Computed values

crystal, space group, functional, remark, lowest optical phonon at the zone centre (negative if imaginary) [cm⁻¹]
Y2ZnAl, P4/mmm, SevenNet-l3i5 (machine-learned potential), -, 97.77
ordered Ba0.8Sr0.2Zn, P4/mmm, GGA-PBEsol, -, 31.41
Mg2MnPd3, P-3m1, GGA-PBEsol, not the ground state, 63.15
Ti2Ta2NbRu5, P4/mmm, MACE-MPA-0 (machine-learned potential), -, 33.00
InAl2P2As, Cm, PET-OMat-S (machine-learned potential), -, 79.05
AgCuAl, I4mm, MACE-MPA-0 (machine-learned potential), -, 123.8
RuCoNi, C2/m, MACE-MPA-0 (machine-learned potential), -, 96.68
LaCu2SnSb, P4/nmm, MACE-MPA-0 (machine-learned potential), -, -47.13